{"formula": "*CF₃C(O)CO → *CC(CF₃)O + *O over Ir(100)", "xc": "harmonic transition-state theory on rev-vdW-DF2", "remark": "this method missed its lab check on barriers", "log10 of the forward rate constant in s⁻¹ at 200 °C": 3.2, "log10 of the forward rate constant in s⁻¹ at 300 °C": 4.9, "log10 of the forward rate constant in s⁻¹ at 400 °C": 6.0, "common logarithm of the rate constant of the back reaction in s⁻¹ per site, at 300 °C and unit coverages": 4.6}
{"formula": "amorphous In-Ga-Zn oxide (In:Ga:Zn = 5:1:6)", "case": "O atom (neighbours Zn at 1.99 Å (which has 4 O), Zn at 1.99 Å (3 O), Zn at 2.01 Å (4 O), In at 2.29 Å (6 O); 2.37 Å from the defect) at an O vacancy holding two H (charge 0; as two H on metals; the missing O was bonded to 4 Zn; nearest metals Zn at 1.9 Å, Zn at 1.9 Å, Zn at 1.9 Å, Zn at 2.2 Å and Ga at 3.5 Å)", "xc": "DFT-r2SCAN", "remark": "not checked against measurements; a learned potential made the glass; with the core hole its sign may differ", "O 1s binding energy shift in the initial-state approximation, relative to the O mean in the pristine film [eV]": 0.47, "O 1s binding energy shift in the initial-state approximation, relative to the same atom without the defect [eV]": 0.60}
{"formula": "exchange reaction TiH₃I(g) + AlH₃(g) → TiH₄(g) + AlH₂I(g)", "xc": "CCSD(T)//ωB97X-D3(BJ)", "remark": "not checked against measurements", "H(products) − H(reactants) at 298 K [kJ mol⁻¹]": 57.2}
{"formula": "reaction CpZrCl3* + AlCl₂* → CpZrCl2* + AlCl₃* on the Al-terminated ZrAl₃(110) surface (D0_23 structure)", "xc": "harmonic transition-state theory on RPBE//rev-vdW-DF2", "remark": "no saddle was found on the path", "log10 of the forward rate coefficient in s⁻¹ per surface site at 200 °C, for unit coverages of the reactants": 10.1, "log10 of the forward rate coefficient in s⁻¹ per surface site at 300 °C, for unit coverages of the reactants": 10.6, "log10 of the forward rate coefficient in s⁻¹ per surface site at 400 °C, for unit coverages of the reactants": 11.0, "common logarithm of the rate constant of the back reaction in s⁻¹ per site, at 300 °C and unit coverages": 5.8}